Q: What does r2SCAN+rVV10 give for charge-compensated La-doped tetragonal HfO2 (P42/nmc) with La on 6.25% of cation sites and vacancies on 1.56% of O sites (epitaxial constraint: polar phase (001), biaxial strain 0%, orientation of lowest energy for this phase, 1 SQS, Hf30La2O63) (remark: the tetragonal cell is distorted, and is tetragonal only on average)?
A: The effective coordination number of La is 7.5, the mean bond length of La is 2.435 Å, the effective coordination number of Hf is 6.6, the mean bond length of Hf is 2.135 Å, the effective coordination number of O is 3.3 and the mean bond length of O is 2.144 Å.